[r2SCAN+rVV10 with HSE06 band edges] film of tetragonal Mo5Si3 (110) on cubic HfO2 (110) (remark: this method failed a lab check: a barrier's change between two metals on one substrate): electron barrier = 1.79 eV, hole barrier = 3.64 eV
[r²SCAN] GaN (0001) with a MoNi4 overlayer: interface energy = 2.08 J/m²
[r2SCAN+rVV10] chalcopyrite MgGeAs2 (001) with an orthorhombic LaOS (201) overlayer: work of separation = 1.01 J/m², shortest distance across = 1.83 Å, interface dipole = -1.24 eV
[HSE] B in place of Ge or Si at the interface of Ge on Si(110), 1.59×10¹⁴ per cm²: energy relative to the main interface site (in place of Si, in the interior of Si) = 0.47 eV, energy relative to the main interface site (in place of Ge, in the first atomic layer of Ge) = 0.06 eV, energy relative to the main interface site (in place of Ge, in the second atomic layer of Ge) = 0.00 eV, energy relative to the main interface site (in place of Ge, in the interior of Ge) = -0.14 eV